Computed values

## lanthanum cobalt silicide LaCo3Si7 (R-3c)
r2SCAN meta-GGA results
avg. Im ε_inter for λ from 800 to 2500 nm: 21

## La6As2P3Se (C2/m)
r2SCAN+rVV10 results
principal EFG component Vzz at the As site: 0.50 ×10²¹ V/m²
quadrupole asymmetry parameter for arsenic: 0.18
abs(CQ) for As: 3.78 MHz
highest As NQR frequency: 1.90 MHz
principal EFG component Vzz at the Se site: -1.12 ×10²¹ V/m²
quadrupole asymmetry parameter for selenium: 0.43

## C8H10Li4O13 (C2221)
r2SCAN+rVV10 results
band gap pressure coefficient: -106 meV/GPa
calculated dE_g/d ln V: 3.21 eV
bulk modulus (K): 30.3 GPa

## Hf3NiRhAuAl3 (P-6)
r2SCAN meta-GGA results
average volume per atom: 16.8 Å³ per atom

## intermetallic YGa2Bi (P4/mmm)
r2SCAN meta-GGA results
elastic modulus c11: 95.0 GPa
elastic modulus c12: 50.8 GPa
elastic modulus c13: 43.7 GPa
elastic modulus c33: 96.6 GPa
elastic modulus c44: 39.7 GPa
elastic modulus c66: 26.8 GPa

## chromium iridium boride Cr2IrB2 (Pnnm)
r2SCAN meta-GGA results
B–B nearest-neighbor distance: 1.77 Å
NN Ir–B separation: 2.12 Å
NN Cr–B separation: 2.25 Å

## CoSbTe (P2/m)
r2SCAN meta-GGA results
average volume per atom: 21.0 Å³ per atom

## lanthanum palladium platinum phosphide La2Pd3PtP4 (P-4m2)
r2SCAN meta-GGA results
L*: 72
a* value: -2
CIE 1976 b* coordinate: 1
C*ab: 2

## Lu2PoO2 (I4/mmm)
r2SCAN meta-GGA results
average Lu Bader charge: 2.08 e
average Po Bader charge: -1.30 e
average O Bader charge: -1.43 e

## intermetallic Ti5Mn4Cu (P4/mmm)
r2SCAN meta-GGA results
average volume per atom: 13.7 Å³ per atom

## intermetallic Mg8NiSn2 (Immm)
r2SCAN meta-GGA results
Im ε_inter at ħω = 0.5 eV: 29
Im ε_inter at ħω = 0.75 eV: 32
Im ε_inter at ħω = 1 eV: 24
Im ε_inter at ħω = 1.25 eV: 30
Im ε_inter at ħω = 1.5 eV: 42
Im ε_inter at ħω = 2 eV: 43

## vanadium selenide V2Se3 (P-1)
r2SCAN meta-GGA results
elastic modulus c45: -1.3 GPa
elastic modulus c46: 3.5 GPa
elastic modulus c56: 0.1 GPa

## NaLi5At6 (C2/m)
r2SCAN+rVV10 results
average volume per atom: 30.4 Å³ per atom

## SbAsO4 (C2/c)
HSE06 hybrid DFT results
calculated band gap: 3.97 eV

## uranium tantalum oxide UTa2O8 (C2/m)
r2SCAN meta-GGA results
electron effective mass along the b axis: 20 m_e

## scandium magnesium phosphide Sc5MgP6 (C2/m)
r2SCAN meta-GGA results
E_f: -1.45 eV per atom